r2SCAN+rVV10 run on O3TiTl2 in Pnma, No. 62 finished: bulk modulus = 34 GPa
r2SCAN run on AgAs2Ga3Se2 in C2, No. 5, temperature: 300 finished: lattice thermal conductivity along c at 300 K by the Boltzmann equation in r2SCAN = 4.85 W/(m K)